First-principles data

Crystal, Method, Shortest P-H distance (centre to ligand) [Å], Longest P-H distance (centre to ligand) [Å], P-N distance (centre to ligand) [Å], Intrinsic atomic orbital charge on the central P [e], Bader charge on the central P [e]
gaseous PH2(NEtMe), PBE0-D3(BJ), 1.421, 1.437, 1.697, 0.34, 1.74